DFT results

DFT-HSE06 gives scandium substituting for tin in rutile tin(IV) oxide in P4₂/mnm (charge 0, spin 1/2, about Cs symmetry, nucleus: Sn with 6 O at 2.05 to 2.07 Å, 4.84 Å from the atom with the most spin, mean of 2 alike) (remark: the isotropic part lacks core polarization) an a_iso(¹¹⁹Sn) of 18.4 MHz and an axial component b of the tin-119 hyperfine tensor (A∥ = A_iso + 2b) of -0.98 MHz.